With LAK on r²SCAN geometries, we obtain for an In atom (neighbours O at 2.11, 2.12 and 2.20 Å; nearest metal Zn at 2.98 Å; 2.15 Å from the defect) with the most spin in its sphere at an O vacancy holding one H (charge 0; as H on metal; the missing O was bonded to 1 In and 2 Zn; nearest metals Zn at 1.6 Å, Zn at 2.0 Å, In at 2.1 Å, Zn at 3.8 Å and In at 4.0 Å) in low-density non-crystalline InGaZnO4 (mass density 5.24 g/cm³) (remark: a learned potential made the glass; it may ionize in a larger cell; this form is never the stable one in HSE06) a Ns↑ − Ns↓ in the atom's PAW sphere of 0.217 electrons, a p-electron spin moment of the atom within its PAW sphere of 0.070 electrons and a d contribution to the atomic spin moment inside the PAW sphere of -0.008 electrons.
With r2SCAN meta-GGA, we obtain for a Ga atom (neighbours O at 1.89, 1.90, 1.92 and 2.31 Å; nearest metal Ga at 2.70 Å; 2.25 Å from the defect) with the most spin in its sphere at an O vacancy holding one H (charge 0; as H on metal; the missing O was bonded to 2 Ga and 1 Zn; nearest metals Zn at 1.7 Å, Ga at 1.8 Å, Ga at 2.2 Å, Zn at 3.8 Å and Zn at 3.8 Å) in amorphous Ga-Zn oxide (Ga:Zn = 2:1) (remark: a learned potential made the glass; the structure isn't a minimum in HSE06; it may ionize in a larger cell; this form is never the stable one in HSE06) a Ns↑ − Ns↓ in the atom's PAW sphere of 0.161 electrons, a p-electron spin moment of the atom within its PAW sphere of 0.107 electrons and a d contribution to the atomic spin moment inside the PAW sphere of 0.001 electrons.
With r2SCAN meta-GGA, we obtain for an O atom (neighbours In at 2.13 Å (which has 5 O), In at 2.13 Å (6 O), In at 2.17 Å (4 O), Zn at 2.21 Å (5 O); 2.9 Å from the defect) at an O vacancy with one H 2.3 Å away (charge 0; as H on metal; the missing O was bonded to 3 In; the metals nearest to the vacant site are In at 1.9 Å, In at 2.1 Å, In at 2.2 Å, In at 2.9 Å and In at 3.3 Å) in In-Zn-O in the amorphous phase (In:Zn at. ratio 5:1) (remark: a learned potential made the glass; it may ionize in a larger cell; this form is never the stable one in HSE06) a Ns↑ − Ns↓ in the atom's PAW sphere of 0.005 electrons and a p-electron spin moment of the atom within its PAW sphere of 0.043 electrons.
Calculations on an H atom (neighbours Ga at 1.62 Å (which has 3 O), Zn at 1.79 Å (3 O); nearest O at 2.58 and 2.61 Å) at an O vacancy with one H 2.2 Å away (charge 0; as H on metal; the missing O was bonded to 2 Ga and 1 Zn; the metals nearest to the vacant site are Ga at 1.8 Å, Ga at 2.0 Å, Zn at 2.4 Å, Ga at 3.1 Å and Ga at 3.1 Å) in Ga-Zn-O in the amorphous phase (Ga:Zn at. ratio 5:1) with r2SCAN meta-GGA (remark: a learned potential made the glass; this form is never the stable one in HSE06) yield a Ns↑ − Ns↓ in the atom's PAW sphere of 0.002 electrons.
Calculations on an In atom (neighbours O at 2.08, 2.21, 2.25, 2.26 and 2.53 Å; nearest metal Zn at 2.81 Å; 1.16 Å from the defect) with the most spin in its sphere at an O vacancy with one H 2.8 Å away (charge 0; as H on metal; the missing O was bonded to 2 In, 1 Ga and 1 Zn; the metals nearest to the vacant site are In at 1.2 Å, Zn at 1.9 Å, Ga at 2.5 Å, In at 3.2 Å and Zn at 3.4 Å) in amorphous In-Ga-Zn oxide (In:Ga:Zn = 1:3:6) with LAK on r²SCAN geometries (remark: a learned potential made the glass; it may ionize in a larger cell; this form is never the stable one in HSE06) yield a Ns↑ − Ns↓ in the atom's PAW sphere of 0.142 electrons, a p-electron spin moment of the atom within its PAW sphere of 0.071 electrons and a d contribution to the atomic spin moment inside the PAW sphere of 0.001 electrons.
With r2SCAN meta-GGA, we obtain for an O atom (neighbours Zn at 1.95 Å (which has 4 O), Zn at 1.95 Å (4 O), Zn at 1.98 Å (3 O), Zn at 2.03 Å (4 O); 2.63 Å from the defect) at an O vacancy (charge +1; the missing O was bonded to 4 Zn; nearest metals Zn at 1.8 Å, Zn at 2.1 Å, Zn at 3.1 Å, Zn at 3.2 Å and In at 3.4 Å) in amorphous In-Ga-Zn-O (In:Ga:Zn = 1:1:4) (remark: a learned potential made the glass; it may ionize in a larger cell; this form is never the stable one in HSE06) a Ns↑ − Ns↓ in the atom's PAW sphere of 0.008 electrons and a p-electron spin moment of the atom within its PAW sphere of 0.052 electrons.
With HSE06 on r²SCAN geometries, we obtain for an In atom (neighbours O at 2.09, 2.11, 2.16, 2.16 and 2.44 Å; nearest metal Ga at 3.24 Å; 2.3 Å from the defect) at an O vacancy with one H 3.4 Å away (charge 0; as H on metal; the missing O was bonded to 2 In and 2 Ga; the metals nearest to the vacant site are In at 2.2 Å, In at 2.3 Å, Zn at 2.4 Å, In at 2.7 Å and Ga at 3.2 Å) in amorphous In-Ga-Zn oxide (In:Ga:Zn = 2:3:1) (remark: a learned potential made the glass; this form is never the stable one in HSE06) a Ns↑ − Ns↓ in the atom's PAW sphere of 0.053 electrons, a p-electron spin moment of the atom within its PAW sphere of 0.019 electrons and a d contribution to the atomic spin moment inside the PAW sphere of 0.005 electrons.
Calculations on an O atom (neighbours In at 2.07 Å (which has 3 O), Zn at 2.20 Å (4 O), In at 2.21 Å (6 O), In at 2.21 Å (6 O); 3.89 Å from the defect) at an O vacancy holding one H (charge 0; as H on metal; the missing O was bonded to 3 In; nearest metals In at 2.1 Å, In at 2.2 Å, In at 2.8 Å, In at 2.9 Å and In at 3.5 Å) in In-Zn-O in the amorphous phase (In:Zn at. ratio 2:1) with HSE06 on r²SCAN geometries (remark: a learned potential made the glass; the structure isn't a minimum in HSE06; this form is never the stable one in HSE06) yield a Ns↑ − Ns↓ in the atom's PAW sphere of 0.006 electrons and a p-electron spin moment of the atom within its PAW sphere of 0.077 electrons.
With r2SCAN meta-GGA, we obtain for a Ga atom (neighbours O at 1.82, 1.82 and 1.88 Å; H at 1.58 Å; nearest metal Zn at 3.07 Å; 1.58 Å from the defect) at an O vacancy holding one H (charge 0; as H on metal; the missing O was bonded to 2 Ga and 1 Zn; nearest metals Ga at 1.7 Å, Ga at 2.0 Å, Zn at 2.1 Å, Zn at 2.5 Å and Zn at 3.4 Å) in Ga-Zn-O in the amorphous phase (Ga:Zn at. ratio 1:2) (remark: a learned potential made the glass; this form is never the stable one in HSE06) a Ns↑ − Ns↓ in the atom's PAW sphere of 0.015 electrons, a p-electron spin moment of the atom within its PAW sphere of 0.021 electrons and a d contribution to the atomic spin moment inside the PAW sphere of 0.004 electrons.